Relaxed structures from a DFT study of interstitial H near the interface of SiO2 on Si0.5Ge0.5(001) strained to Si

They can include metastable forms and reference structures, such as a clean host or a free molecule. Learned potentials proposed many of the starting structures, and made any amorphous part.

A periodic cell (Ge88H13O138Si178, charge -1), relaxed in HSE06:
417
Lattice="10.8886 10.8886 0 -10.8886 10.8886 0 0.5626 0.159 30.5215" pbc="T T T"
O -8.027 8.154 0.145
O 2.865 8.154 0.155
O -2.516 2.67 0.277
O -2.519 13.554 0.267
Si 1.7 7.077 0.611
Si -6.951 9.309 0.635
Si 3.934 9.312 0.648
Si 4.406 15.039 0.632
Si 1.696 17.963 0.595
Si -9.559 12.101 0.716
Si 1.326 12.1 0.709
Si -6.481 15.035 0.65
Si -1.742 19.993 0.749
Si -3.377 7.336 0.781
Si -1.742 9.101 0.754
Si -3.602 12.419 0.775
Si 7.287 12.426 0.785
Si -1.446 14.664 0.847
Si -3.38 18.228 0.774
Si -1.44 3.777 0.86
Si 2.817 5.398 1.889
Ge -5.264 8.216 1.947
Ge 5.625 8.215 1.948
Si 2.816 16.287 1.875
Si -2.572 5.486 2.023
Ge 0.136 8.223 1.976
Si -8.074 10.859 2.021
Si 2.806 10.859 2.022
Si -2.576 16.375 2.01
Ge 0.134 19.109 1.967
Si -2.596 10.815 2.127
Si 8.291 10.815 2.128
Ge -5.173 13.665 2.058
Ge 5.71 13.674 2.055
Ge 0.12 2.619 2.175
Ge 0.118 13.511 2.162
Ge -6.678 6.762 3.317
Ge 4.214 6.765 3.324
Si 1.545 4.071 3.393
Ge -1.171 6.786 3.445
Si -9.398 9.534 3.433
Si 1.49 9.538 3.442
Ge -6.673 12.266 3.373
Ge 4.211 12.266 3.366
Si 1.542 14.959 3.381
Ge -1.176 17.673 3.435
Si -3.876 4.146 3.477
Si -4.003 9.544 3.48
Si 6.884 9.543 3.48
Si -3.872 15.035 3.472
Ge -1.254 12.155 3.562
Ge 9.631 12.152 3.567
Si -8.015 8.164 4.752
Si -2.583 8.188 4.801
Si 2.877 8.168 4.759
Si -8.003 13.645 4.802
Si 2.878 13.64 4.791
Ge -5.323 16.317 4.836
Ge 0.181 16.27 4.838
Ge 5.56 16.317 4.837
Si -2.587 19.071 4.798
Si -2.572 2.756 4.859
Ge 0.185 5.384 4.851
Ge 0.154 10.806 4.933
Ge -5.347 10.888 4.869
Ge 5.536 10.887 4.865
Si -2.567 13.647 4.855
Ge 0.152 21.686 4.93
Si -1.222 4.062 6.249
Ge -3.909 6.815 6.228
Ge 1.577 6.799 6.223
Si -6.73 9.506 6.21
Si 4.16 9.508 6.219
Ge -9.337 12.255 6.232
Ge -3.919 12.272 6.247
Ge 1.554 12.259 6.242
Ge 6.962 12.266 6.247
Si -6.69 14.971 6.235
Si -1.221 14.953 6.246
Si 4.186 14.96 6.221
Ge -3.91 17.7 6.233
Ge 1.569 17.681 6.213
Si -1.274 9.487 6.27
Si -1.281 20.366 6.265
Si -2.575 5.401 7.62
Ge -5.316 8.207 7.627
Ge 0.151 8.165 7.633
Ge 5.574 8.206 7.636
Si -8.038 10.838 7.628
Si 2.856 10.843 7.642
Si -2.589 10.861 7.647
Si 8.29 10.851 7.644
Ge 5.572 13.65 7.64
Ge -5.302 13.655 7.649
Si -2.575 16.285 7.624
Si 2.868 16.283 7.636
Ge 0.14 19.038 7.625
Ge 0.153 2.733 7.66
Si 2.882 5.414 7.653
Ge 0.151 13.631 7.664
Si 1.552 4.068 9.042
Ge -1.231 6.769 9.029
Si -3.937 9.544 9.04
Si 1.52 9.512 9.044
Ge -6.701 12.24 9.008
Ge 4.194 12.24 9.03
Si 6.977 14.97 9.028
Ge -1.237 17.648 9.038
Ge 4.203 17.671 9.032
Si 1.509 20.392 9.018
Ge 4.21 6.805 9.072
Si 6.952 9.535 9.054
Ge -1.258 12.244 9.07
Ge 9.629 12.227 9.057
Si -3.898 14.971 9.051
Si 1.538 14.963 9.058
Ge 0.165 5.388 10.442
Si -2.591 8.171 10.386
Si 8.299 8.16 10.4
Ge -5.325 10.89 10.442
Si -8.003 13.62 10.435
Si 2.881 13.627 10.443
Si 8.28 13.635 10.445
Ge 5.611 16.298 10.449
Si 2.839 19.048 10.41
Ge 0.136 21.707 10.445
Si 2.857 8.202 10.469
Ge 0.148 10.846 10.46
Ge 5.579 10.891 10.466
Si -2.595 13.638 10.485
Ge -5.27 16.297 10.471
Ge 0.15 16.278 10.474
Si -1.251 4.072 11.817
Ge -3.884 6.81 11.848
Si -6.726 9.515 11.772
Si -1.291 9.498 11.792
Si 9.608 9.467 11.81
Ge -9.329 12.215 11.814
Si -6.661 14.943 11.849
Si 4.22 14.959 11.841
Ge 1.558 6.762 11.869
Si 4.178 9.572 11.862
Ge 1.569 12.233 11.856
Ge -3.991 12.298 11.898
Ge 6.953 12.279 11.904
Si -1.242 14.961 11.887
Ge -3.877 17.693 11.876
Ge 1.535 17.683 11.877
Ge 0.114 2.693 13.162
Si -2.544 5.416 13.248
Ge 0.074 8.143 13.183
Ge -5.321 8.234 13.172
Ge 5.593 8.241 13.21
Si -8.067 10.754 13.216
Si -2.667 10.799 13.17
Si 8.292 10.804 13.2
Ge 0.176 13.612 13.248
Si 2.923 16.291 13.248
Si 2.929 5.369 13.268
Si 2.876 10.884 13.334
Ge 5.549 13.681 13.349
Si -2.566 16.294 13.312
Ge 0.083 19.045 13.256
Ge -5.382 13.659 13.406
Si 1.518 4 14.544
Ge -1.288 12.144 14.494
Ge 9.748 12.061 14.549
Ge 4.275 6.844 14.634
Si -3.991 9.529 14.649
Si 1.458 9.45 14.561
Si 1.6 14.948 14.635
Ge 4.259 17.742 14.619
Si 1.383 20.442 14.642
Ge -1.261 6.814 14.705
Si 6.963 9.534 14.661
Ge -6.794 12.102 14.684
Si 7.024 15.026 14.687
Ge 4.19 12.278 14.83
Si -3.921 15.056 14.77
Ge -1.25 17.678 14.759
Si 8.404 13.518 15.838
Si 0.032 10.728 15.862
Si -2.526 13.564 15.938
Si 2.781 19.078 15.935
Si 2.715 2.604 16.024
Ge 0.256 5.406 15.951
Si 2.821 8.18 15.97
Si 0.416 0.218 16.08
Ge -5.054 5.702 16.09
Si -2.649 8.235 16.068
Si 8.394 8.346 16.099
Ge -5.299 10.872 16.149
Ge 0.258 16.272 16.062
Ge 5.879 5.834 16.177
Ge 5.677 10.891 16.167
Si 3.019 13.875 16.214
O -6.872 14.411 16.446
O 1.072 11.764 16.586
Si -0.932 3.758 17.114
Si -0.81 14.504 17.211
Si 1.805 6.567 17.326
Si 4.023 9.619 17.346
Si 9.661 9.91 17.288
Si 4.254 15.48 17.335
Si -6.924 9.59 17.355
Si -1.498 9.776 17.351
Si -3.615 12.093 17.376
Si 7.401 12.082 17.375
Si 1.857 17.466 17.362
O 2.109 2.366 17.531
Si 4.331 4.726 17.464
Si 0.796 12.899 17.707
O 2.29 13.544 17.701
Ge -3.953 7.168 17.776
Ge 7.048 7.299 17.786
O 2.988 5.565 17.865
O -2.524 10.959 17.883
O 8.518 10.984 17.853
O 3.1 16.525 17.873
H -7.838 10.559 18.023
H 3.108 10.579 18.021
H -1.652 4.46 18.178
Si 0.746 2.747 18.329
O 1.052 7.202 18.622
O -4.137 12.983 18.646
H -1.246 14.908 18.559
O 5.042 14.858 18.619
O -0.772 19.897 18.612
O -0.934 8.977 18.672
O 6.89 12.945 18.667
O 1.153 18.075 18.695
O -5.872 15.039 18.809
Si -5.565 8.546 18.893
Si 5.374 8.588 18.899
O 0.325 12.128 19.05
O 0.187 1.456 19.166
H 1.139 3.801 19.292
Si -0.262 7.693 19.408
Si -4.552 14.344 19.418
Si 6.339 14.283 19.381
O -1.264 17.341 19.422
Si -0.21 18.587 19.381
O -3.367 4.496 19.54
O -1.304 6.451 19.521
O -3.309 15.394 19.458
Si -2.881 6.048 19.689
O -4.963 9.837 19.738
Si -2.835 16.952 19.654
O 5.924 9.868 19.79
O 4.767 7.531 20.013
O -6.129 7.524 20.058
Si 0.044 12.147 20.632
Si -0.052 1.25 20.739
O 0.224 8.182 20.872
O -4.996 13.946 20.906
O 5.834 13.905 20.853
O 0.157 19.01 20.901
O -1.543 12.067 21.002
O 9.249 12.047 21.095
Si -5.23 10.388 21.238
O 0.661 13.519 21.184
O 0.629 21.629 21.199
O -3.141 6.39 21.272
Si 5.596 10.377 21.293
O 0.731 10.812 21.254
O -6.215 11.658 21.329
O -3.07 17.237 21.256
O 4.601 11.641 21.368
O 0.61 2.503 21.486
O -7.63 13.813 21.52
O 3.253 13.86 21.524
Si 4.562 7.623 21.618
Si -6.316 7.666 21.661
Si 4.7 13.21 21.748
O -3.818 10.856 21.841
Si -6.155 13.216 21.753
Si 0.09 9.451 21.856
O 1.595 15.866 21.921
Si 0.005 20.293 21.857
O 1.584 4.876 22.043
O 3.051 7.167 21.959
O 6.981 10.832 21.968
O 3.048 18.163 22.019
O -5.934 9.188 22.075
O 4.87 9.151 22.072
O 9.31 9.647 22.128
O -1.492 9.701 22.112
Si -2.267 11.119 22.108
Si 1.781 14.248 22.075
Si 1.823 3.264 22.205
Si 8.546 11.072 22.183
O 5.559 6.655 22.431
O -5.366 6.673 22.5
Si -3.863 6.129 22.697
Si -3.83 17.007 22.67
Si 2.331 16.972 22.838
Si 2.354 6.029 22.866
O -3.889 4.562 23.132
O -3.867 15.45 23.139
O 0.823 9.151 23.255
O -5.67 13.438 23.285
O 5.212 13.433 23.269
O 0.752 20.042 23.259
O 8.753 11.74 23.63
O -2.124 11.809 23.554
O 1.521 13.723 23.577
O 3.468 16.141 23.633
O 1.745 2.737 23.724
O 3.525 5.252 23.665
O -3.176 6.962 23.905
O 1.34 17.592 23.944
O -3.169 17.858 23.883
O 1.389 6.704 23.963
Si -4.65 14.397 24.098
Si 6.219 14.395 24.09
H 1.976 14.132 24.317
H 2.196 3.209 24.427
Si 0.691 8.074 24.444
Si 0.663 18.966 24.451
O -0.845 7.757 24.739
O -0.859 18.643 24.797
O -3.641 13.446 24.922
O 7.231 13.454 24.921
Si -2.768 12.089 24.996
Si 8.093 12.092 25.045
Si 3.977 5.116 25.194
Si -2.274 7.232 25.216
O -5.494 15.248 25.189
O 5.355 15.25 25.161
Si 3.936 16.006 25.158
Si -2.302 18.118 25.221
O -3.68 10.812 25.443
O 7.163 10.838 25.509
O 1.37 8.651 25.773
O 2.767 15.095 25.827
O 4.066 17.457 25.836
O 1.382 19.546 25.757
O 2.805 4.211 25.865
O 4.095 6.569 25.865
O -2.11 5.837 26.037
O -1.538 12.332 26.015
O -2.16 16.718 26.037
O 9.321 12.354 26.061
O -2.895 8.384 26.182
O 7.952 8.38 26.177
O -5.419 8.82 26.217
O 5.438 8.841 26.264
Si -3.983 9.559 26.431
H -8.046 10.627 26.371
H 2.852 10.603 26.393
Si 6.882 9.561 26.468
O 0.788 2.693 26.688
O 0.791 13.561 26.677
Si -6.327 7.664 26.917
Si 2.152 9.438 26.943
Si -8.73 9.454 26.924
Si 4.557 7.664 26.958
Si 2.065 3.564 27.146
Si -0.708 13.121 27.144
Si 2.064 14.446 27.125
Si -0.706 2.249 27.169
O -1.491 3.632 27.512
Si -1.879 5.21 27.509
O -7.623 8.413 27.534
O -1.5 14.503 27.479
Si -1.894 16.08 27.499
O 3.241 8.386 27.566
O 3.164 13.512 27.843
O -3.968 10.178 27.934
O -7.739 13.507 27.872
O 5.34 15.045 27.927
O -5.572 15.055 27.946
O -5.472 6.839 28.029
O 6.928 10.154 27.98
O 1.101 20.842 28.046
O 1.648 4.771 28.119
O 5.426 6.846 28.064
O 1.092 9.948 28.056
O 1.644 15.649 28.104
O -0.667 6.048 28.213
O -0.673 16.918 28.189
O -3.256 5.386 28.329
O 5.415 12.349 28.279
O -5.478 12.358 28.284
O -3.258 16.246 28.345
O -0.509 1.191 28.387
O -0.529 12.067 28.369
Si -6.29 13.726 28.548
Si 4.608 13.724 28.53
Si -4.839 16.345 28.622
Si 6.05 16.349 28.601
Si -4.713 11.124 29.014
Si 6.175 11.124 29.031
Si 0.606 5.536 29.081
Si 0.136 10.759 29.075
Si 11.04 10.76 29.076
Si 0.602 16.416 29.063
O -0.969 9.743 29.696
O 9.93 9.746 29.692
O 1.434 6.716 29.806
O -5.779 10.219 29.833
O 1.429 17.597 29.789
H -3.104 7.251 29.874
O 5.099 10.234 29.85
H -3.111 18.147 29.867
O -3.624 11.794 29.991
O 7.261 11.806 30.001
O 0.024 4.482 30.142
O -6.456 14.042 30.125
O 4.433 14.047 30.106
O 0.017 15.365 30.126
H 2.489 2.258 30.244
H 2.499 13.135 30.235
O -5.098 16.268 30.225
O 5.784 16.275 30.203
O -9.91 11.202 30.386
O 0.96 11.214 30.381
